DFT results

MACE-MPA-0 (machine-learned potential) predicts that the (010) surface plane of orthorhombic V5Ru6Si (Cmmm) (12.7 Å film) has a surface formation energy of 2.3 J/m2.
optB88-vdW gives the (100) surface of AgPS (Pnma) (17.7 Å film) (remark: doubtful: it includes the strain energy of another functional's geometry) a surface formation energy of 0.4 J/m2.